Calculated properties

Q: What does LAK with a full core hole on r²SCAN geometries give for an O atom (neighbours Ga at 1.98 Å (which has 4 O), In at 2.13 Å (5 O), Zn at 2.16 Å (5 O), In at 2.20 Å (5 O); 2.27 Å from the defect) at an O vacancy (charge +2; the missing O was bonded to 1 In, 2 Ga and 1 Zn; nearest metals Ga at 2.3 Å, In at 2.4 Å, Ga at 2.5 Å, Ga at 2.8 Å and Zn at 2.9 Å) in amorphous InGaZnO$_4$ (a-InGaZnO$_4$) (broadened by 1 eV, energy scale aligned to the experimental peak of ZnO) (remark: such values missed their lab check; a learned potential made the glass)?
A: The O K-edge absorption onset at a cross section of 0.25 Mb is 531.57 eV, the absorption-weighted mean photon energy ⟨E⟩ at the O K edge from 528 to 548 eV is 538.80 eV, the location of the 1st of 3 maxima in the O K-edge absorption cross-section is 533.1 eV, the O K-edge absorption peak energy (2nd of 3 peaks) is 538.9 eV and the position of the 3rd of 3 oxygen K-edge X-ray absorption peaks is 545.3 eV.